DFT results

a free-standing (011) film of 8 cation layers cut from monoclinic (P21/c) Hf0.5Zr0.5O2, Hf and Zr in alternate planes, with 1 × (O replaced by 2 Cl) on each face per 38 Å² cell / one-shot HSE06 on r²SCAN+rVV10 orbitals and geometries (remark: not checked against measurements; the k-mesh can miss a band edge) / electron affinity (from the bulk band edge, face with the higher vacuum level) 4.05 eV / electron affinity (from the bulk band edge, face with the lower vacuum level) 4.01 eV
a free-standing (112) film of 8 cation layers cut from tetragonal (P42/nmc) HfO2, indexed on a 3.6 × 3.6 × 5.2 Å cell, with 1 NH3 taken up on each face per 36 Å² cell / one-shot HSE06 on r²SCAN+rVV10 orbitals and geometries (remark: not checked against measurements; it may have no barrier to the lower form; sensitive to the arrangement of H; only metastable; the k-mesh can miss a band edge) / electron affinity (from the bulk band edge, face with the higher vacuum level) 1.83 eV / electron affinity (from the bulk band edge, face with the lower vacuum level) 1.75 eV
anatase TiO2 (110) (bulk I41/amd, free-standing slab, 12 cation layers), with 3 adsorbed H2O per face in a 25 Å² surface unit cell / r²SCAN+rVV10 (remark: not checked against measurements; some molecules are loosely bound and turn easily; sensitive to the arrangement of H; the k-mesh can miss a band edge) / electron affinity (from the bulk band edge, face with the higher vacuum level) 3.64 eV / electron affinity (from the bulk band edge, face with the lower vacuum level) 3.59 eV